PBEsol predicts that SrGeP2 in I-42d has a lowest optical phonon at the zone centre (negative if imaginary) of 71.57 cm⁻¹. GFN1-xTB (tight binding) gives In<sub>2</sub>AlP<sub>2</sub>As in I-4m2, #119 a lowest optical phonon at the zone centre (negative if imaginary) of 32.15 cm⁻¹. PET-OMat-S (machine-learned potential) gives La2NiZn in Amm2 a lowest optical phonon at the zone centre (negative if imaginary) of 52.82 cm⁻¹. r²SCAN gives K<sub>2</sub>CuCl in Cmcm, #63 a lowest optical phonon at the zone centre (negative if imaginary) of 30.08 cm⁻¹.